DFT results

* the reaction Hf(CH3O)(MeCp)(CH3)* → Hf(CH3O)(MeCp)* + CH3* on Si-terminated HfSi(210) (axes b < c < a): rev-vdW-DF2 (remark: this method missed its lab check) Ea from the adsorbed reactant 0.90 eV
* Si2N2O [Cmc21], P_Si-C_N, charge +1, spin 1/2, about C1 symmetry, nucleus: Si with 1 O at 1.69 Å and 3 N at 1.71 Å, 4.29 Å from the atom with the most spin: r²SCAN on HSE06 geometries (remark: the isotropic part lacks core polarization) isotropic hyperfine interaction with the ²⁹Si nucleus -4.32 MHz, A_dip(²⁹Si) (A∥ = A_iso + 2A_dip) -0.75 MHz
* beta-Si3N4 [P63/m], point defect Re_Si, charge +1, spin 1, about Cs symmetry, nucleus: Re with 4 N at 1.85 to 1.94 Å, part of the defect and with the most spin: r²SCAN on HSE06 geometries (remark: transition-metal guests' couplings missed their lab check; the orbital term is left out, and may be large) anisotropic ¹⁸⁷Re hyperfine constant b (A∥ = a + 2b) 62.3 MHz
* a-Ta2O5 functionalized with OH at 4.7 groups/nm², surface O atom (bonded to 2 Ta, and to Hf of the adsorbate; 1.9 Å below the adsorbate-free surface's top heavy atom) beside reacted Hf(NMe2)4 (turned into C8H26HfN4 (with H2 from the slab, on O)), coverage 0.79 per nm²: PBEsol ΔSCF on r²SCAN+rVV10 geometries (remark: its lab check passed, but had no case like this; one small patch, and a learned potential made the glass; the surface is metastable, as it has a lower form; other products may be lower) O 1s binding energy (referenced to the vacuum level of the adsorbate-free surface, calibrated to one measured line) 535.30 eV, O 1s CLS relative to the substrate component -0.05 eV
* phosphorus substituted on a Si site at the CSL interface between C54-type TiSi2(001) and Ta-terminated WC-type TaN(0001), one solute atom per 1.38 nm², matched at 7:19 surface cells, rotated by 4.2°, TaN strained by -1.2% and -1.8%, with a the shortest axis and c the longest: RPBE (remark: the same calculation in r2SCAN missed its lab check; an idealized interface, with no sites tried inside the TaN; the conductor would break within itself first) effect of solute on work of separation, per solute atom, Rice-Wang (positive = cohesion-enhancing, negative = embrittling), TiSi2-side fracture surface carrying the solute 0.09 eV
* α-Al2O3 [R-3c], point defect Ta_Al, charge -3, spin 1/2, about C1 symmetry, nucleus: Al with 5 O at 1.82 to 2.10 Å, 2.52 Å from the atom with the most spin: HSE06 (remark: this charge is never the stable one; the isotropic part lacks core polarization) ²⁷Al isotropic hyperfine coupling constant 71.3 MHz, b(²⁷Al) = (A∥ − A_iso)/2 5.42 MHz
* 4H-SiC [P63mc], Mg on Si's site next to Ti on Si's site, 4H polytype, charge -1, spin 1/2, on the quasi-cubic site of Si and the quasi-cubic site of Si, about C1 symmetry, nucleus: C with 4 Si at 1.88 to 1.90 Å, 2.88 Å from the atom with the most spin: r²SCAN on HSE06 geometries (remark: in a test radical the isotropic part was over 25% off the all-electron value) ¹³C Fermi contact term a 15.8 MHz, b(¹³C) (where A∥ = a + 2b) 6.38 MHz
* Ru(Me-amd)2(CO)2 adsorbed on Al-terminated RuAl(100) precovered with 4.3 C2H5 per nm², 1.61 nm² cell, Me-amd: N,N'-dimethylacetamidinate: RPBE//rev-vdW-DF2 (remark: the same calculation in rev-vdW-DF2 missed its lab check on clean surfaces; it binds differently on the clean surface) E_ads − E_ads(clean surface), positive if weaker 0.88 eV
* a shorted capacitor of polar (Pca21) Hf0.5Zr0.5O2 (001) between Mo(110) electrodes, 8 cation planes thick, ordered alloy, bcc Mo strained to fit the film, abrupt single-domain model, polarization counted from cubic fluorite, with Pt in place of the metal of the electrode's first plane at its top interface, polarized away from the top interface: r²SCAN+rVV10 (remark: not checked against measurements; an electrode reconstructed) ratio of the out-of-plane polarization in the middle of the film to that of the bulk 86 %
* hydrolytic cleavage of the silicon–nitrogen bond of the SiCN model compound SiF3-N(CH3)2 by H2O in an aqueous medium, 3 further explicit waters, in pure water, associative path: ωB97M-V/SMD//B3LYP-D4 (remark: this method missed its lab check; ωB97M-V's Si-N barriers are far below those from measured etch rates) gas-phase electronic term ΔE‡_gas of the Gibbs energy of activation at 25 °C 23.6 kJ mol⁻¹, implicit solvation contribution to the free energy barrier at 25 °C 35.7 kJ mol⁻¹, zero-point vibrational energy (ZPVE) contribution to the Gibbs energy of activation at 25 °C -11.1 kJ mol⁻¹, thermal enthalpy term ΔH‡_therm of the Gibbs energy of activation at 25 °C 1.5 kJ mol⁻¹, -TΔS term in the Gibbs free energy barrier at 25 °C -5.9 kJ mol⁻¹
* low-cristobalite SiO2(101) (single-silanol coverage: 4.9 nm⁻²), band of the rock of CH3 bonded to C (mixed with the rock of CH2 bonded to C and N; N-C stretch of CH2 bonded to C and N; the highest in wavenumber of 7 such; one mode per cell) at the reacting site after the step O-H* + Hf(NEt2)4 → O-Hf(NEt2)3* + HNEt2, 1.6 nm² cell: r²SCAN+rVV10 (remark: the product may have lower forms) relative contribution of the named vibration to the band 37 %
* In-Ga-Zn oxide (amorphous, 1:2:1 metal atomic ratio), Zn atom (neighbours O at 1.85, 1.86 and 1.89 Å; nearest metal Ga at 2.99 Å; 2.54 Å from the defect) at an O vacancy (charge +2; the missing O was bonded to 2 In, 1 Ga and 1 Zn; nearest metals In at 2.3 Å, In at 2.5 Å, Ga at 2.5 Å, Zn at 2.5 Å and In at 3.3 Å): HSE06 on r²SCAN geometries (remark: such values missed their lab check; a learned potential made the glass) C_Q(⁶⁷Zn) 60.9 MHz, electric field gradient asymmetry parameter 0.24